HSE12 predicts that La3LuN2Se2F2 (space group Cm) (remark: doubtful: it includes the strain energy of another functional's geometry) has an energy of mixing ΔE_mix (reference states: La2NSeF and Lu2NSeF, both in space group C2/m) of 46.49 meV atom⁻¹.